Computed values

Task: estimate the r2SCAN ΔSCF on r2SCAN+rVV10 geometries result for a surface Hf atom (bonded to 3 F and 3 O, and to Cl of the adsorbate; 2.6 Å below the adsorbate-free surface's top heavy atom) beside intact adsorbed TiCl4 on amorphous HfO2 with 6.7 F per nm² (coverage 0.84 per nm²) (remark: its lab check passed, but had no case like this; one small patch, and a learned potential made the glass; the surface is metastable, as it has a lower form; a bond of the surface opens; less sure for a transition metal in a compound).
Answer: Hf 4f7/2 binding energy shift relative to the substrate peak 0.36 eV, initial-state component of the Hf 4f7/2 binding energy shift with respect to the substrate line 0.10 eV and final-state component of the Hf 4f7/2 CLS (referenced to the substrate line) 0.26 eV